First-principles data

Task: estimate the an estimate of Ce³⁺'s light (r2SCAN+U ΔSCF and a learned potential's force constants, scaled to measurement) result for GdClF2 (Cmcm, #63).
Answer: estimated energy of Ce³⁺'s 5d-4f emission 4.32 eV

Task: estimate the r²SCAN result for La23NbAl72 (P-6m2) (no spin).
Answer: volume 22 Å³ per atom

Q: What does r²SCAN give for pseudobrookite Ga2TiO5?
A: The depth of the self-trapped hole's level is 1.85 eV and the hole self-trapping energy is 0.614 eV.

Task: estimate the r²SCAN result for Pt12Si5 (I4/m, #87).
Answer: volume 15 Å³ per atom

Q: What does r²SCAN give for MgGa2GeN4 (I-42m, #121) (face: (0 0 1))?
A: The surface energy of the lowest termination of (001) is 2.24 J/m².

Q: What does r²SCAN give for the (112) facet of CaBe2Ge2-type LaNi2As2 (spin polarisation off)?
A: The surface energy is 1.0 J/m².

Q: What does r²SCAN give for the (112) facet of CaZn2Al2 (I4/mmm, #139)?
A: The adsorption energy of whole NH3 in r2SCAN is -0.81 eV.

Q: What does r²SCAN give for the point defect C(i) in CaRu2B2 (I4/mmm, #139)?
A: The change of the cell's net moment with one C atom added is 0.00 μB.

Task: estimate the HSE06 result for yttrium oxytelluride (I4/mmm, #139).
Answer: calculated least direct gap 3.04 eV, density 5.87 g/cm³ and energy above competing phases -102 meV/atom

Task: estimate the r²SCAN result for the (110) surface of Sr2ZnSi3 (Fmmm).
Answer: surface energy 0.8 J/m²

Task: estimate the the study of adsorption in the RPA (on RPBE's orbitals and structures) result for the (110) facet of PdIn (Pm-3m, #221).
Answer: energy of CO on one atom less that at its best other site, in the RPA -0.29 eV

Task: estimate the r²SCAN result for the (103) facet of ditantalum boride (I4/m, #87).
Answer: work function 4.4 eV